Simulation summary

β-InSe (P63/mmc), +1% biaxial strain in the (0001) plane
functional: PBE+D3(BJ)
ε⊥ (normal to the (0001) plane): -0.689 %

Zn7S4Se3 (R3m), +1.5% biaxial strain in the (0001) plane
functional: DFT (PBEsol)
ε⊥ (normal to the (0001) plane): -0.903 %